Simulation summary

ZnInGaGeAs4 in #82 by G0W0@r2SCAN, with spin-orbit coupling where it matters, at 300 K -> density-of-states mass of the electrons by G0W0 0.05 mₑ
K8Bi3Ta5O24 in #221, start: r²SCAN, carriers: electrons by G0W0@r2SCAN, with spin-orbit coupling where it matters, at 300 K -> density-of-states mass of the electrons by G0W0 0.44 mₑ
Hg2GeTe4 in #121, start: r²SCAN, carriers: electrons by G0W0@r2SCAN, with spin-orbit coupling where it matters, at 300 K -> density-of-states mass of the electrons by G0W0 0.13 mₑ